According to rev-vdW-DF2, Rh(acac)(CO)2 adsorbed on Rh(211) precovered with 1.7 acac per nm² (1.78 nm² cell, acac: acetylacetonate) has a shortest bond from adsorbate Rh to surface Rh of 2.65 Å, a shortest bond from adsorbate C to surface Rh of 1.92 Å, a longest C-C bond length within the adsorbate of 1.51 Å, a longest Rh-O bond length within the adsorbate of 2.06 Å, a longest C-O bond length within the adsorbate of 1.29 Å and a Rh-C bond length within the adsorbate of 2.05 Å.